* alpha-cristobalite SiO2 (101) surface carrying 4.9 × 10¹⁴ single silanols/cm², band of the antisymmetric Mo-Cl stretch of Cl bonded to Mo (the higher in wavenumber of 2 such; one mode per cell) at the reacting site before the step O-MoCl4* + AlMe3 → O-MoMeCl3* + AlMe2Cl (earlier: MoCl5 binds at O-H and loses Cl as HCl), in-plane cell area of 1.6 nm²: rev-vdW-DF2 mean length of the bonds involved in the stretch 2.254 angstrom
* amorphous Si3N4 with 4.3 NH2 and 4.3 NH per nm², band of the symmetric Si-C stretch of CH3 bonded to Si (one mode per cell) at the reacting site after the step N-H* + SiMe3(NMe2) → N-SiMe3* + HNMe2, 1.2 nm² cell: GGA-PBEsol (remark: one small patch, and a learned potential made the glass; the product may have lower forms) mean length of the bonds involved in the stretch 1.878 angstrom
* bare monoclinic HfO2 (-111) slab, band of the Hf-O stretch of O bonded to Hf and Mo (mixed with the Mo-Cl stretch of Cl bonded to Mo; one mode per cell) at the reacting site after the step MoCl5 → MoCl4* + Cl*, in-plane cell area of 1.3 nm²: GGA-PBEsol (remark: the product may have lower forms) mean length of the bonds involved in the stretch 2.204 angstrom
* otherwise H-terminated Si(110), band of the Si-Si stretch of SiH3 bonded to Si (mixed with the Si-Si stretch of SiH2 bonded to two Si; motion of the slab's own bonds; one mode per cell) at the reacting site before the step Si2H5* → SiH* + SiH4(g) (at two bonded surface atoms (Si-Si2H5 and Si-H)), in-plane cell area of 1.3 nm²: GGA-PBEsol mean length of the bonds involved in the stretch 2.342 angstrom